Calculated properties

scandium monoselenide (P63/mmc) by HSE06 (remark: doubtful: it includes the strain energy of another functional's geometry) => formation energy -1.76 eV/atom
Mo3S5SnTe3 (P3m1) by LDA (remark: doubtful) => density of states within about 0.4 eV of the Fermi level 0.219 states/eV per atom
AsB2P (I-42d), uniaxial strain ε = -1.5% along [110] by r2SCAN+D3(BJ) => volume 12.3 Å³/atom
MnNb2Ta (Immm) by RPA@r2SCAN => formation energy -0.06 eV/atom
AgNaRb2Se4Ti (C222), external pressure of 2 GPa by PBEsol => volume 27.9 Å³/atom
Pt2W (Cmcm) by HSE06 => density of states within about 0.2 eV of the Fermi level 0.306 states/eV per atom
LuMg2NbO6 (R3) by HSE06 => computed band gap 5.42 eV
MoNb (Fd-3m), lattice fixed to that of VMo by PBEsol+SOC => computed band gap 0.00 eV
Li2LaInO4 (I-42m) by r²SCAN => formation energy -2.45 eV/atom
GeZn (Cmc21) by PBEsol (remark: doubtful) => density of states within about 0.2 eV of the Fermi level 0.327 states/eV per atom
HgMg4SSe4 (R3m) by r²SCAN => hole mass (harmonic mean over directions) 0.376 m_e
C2MoN2Ru2W5 (C2) by PET-OMat-S (machine-learned potential) => formation energy 0.03 eV/atom
MgV2Ga4 (I4/mmm) by r2SCAN+rVV10 => volume 15.3 Å³/atom
InLuN2 (I41/amd) by PET-OMAD-S+D3(BJ) (machine-learned potential) => elastic constant C44 150.0 GPa, Poisson's ratio (Hill average) 0.234, longitudinal speed of sound in a polycrystal 5.748 km/s, transverse speed of sound in a polycrystal 3.387 km/s, elastic Debye temperature 482.8 K
Cr7Mo (I4/mmm), biaxially strained by -1% in the (001) plane by MACE-MPA-0 (machine-learned potential) => volume 12.2 Å³/atom
Cr5V3 (P4/mmm) by LAK (remark: doubtful: it includes the strain energy of another functional's geometry) => formation energy 0.30 eV/atom
BiFeLa3 (R3m) by HSEsol+SOC => volume 28.1 Å³/atom
delafossite CoO2Pd (R-3m) by r²SCAN => density of states within about 0.2 eV of the Fermi level 0.131 states/eV per atom
Ba2AgAs (Fm-3m) by MACE-MPA-0 (machine-learned potential) (remark: without LO-TO splitting) => highest zone-center phonon frequency 97 cm-1
rhombohedral LaAlO3 (R-3c) by HISS => computed smallest direct gap 6.155 eV; vs measured: band gap 5.6 eV (perovskite)
Al2AsP (P3m1), biaxially strained by -1.2% in the (0001) plane by HSE06 => computed smallest direct gap 2.932 eV, energy relative to the unstrained cell 3.795 meV/atom, mean in-plane stress, positive in tension -2.353 GPa
YScSeS (Cm) by HSE06 => formation energy -2.01 eV/atom
ScPt2In (Cmcm) by r²SCAN => electron-phonon coupling constant λ 0.394, electrons' mean free path at 300 K 7.374 nm
Ga2HgSe2Te2 (C2) by DD-r2SCANH => computed smallest direct gap 1.576 eV